DFT results

compound	symmetry	case	theory	result
Cs<sub>2</sub>KLaP<sub>2</sub>	Ibam, orthorhombic	-	HSE06	calculated least direct gap 1.95 eV
Li3FeN2	Cm	-	r²SCAN	lead of parallel spins over the best other order -582 meV per magnetic atom
CuMnO<sub>3</sub>	P-1, triclinic	element: Mn	PBEsol+U+V	mean U by linear response 7.49 eV; mean V to the ligands by linear response 1.17 eV; d share of the valence-band top by PBEsol+U+V 10 %
AgGaBr<sub>4</sub>	C222<sub>1</sub>, orthorhombic	-	r²SCAN	density 4.15 g/cm³; energy above competing phases -28 meV/atom; cohesive energy 2.65 eV/atom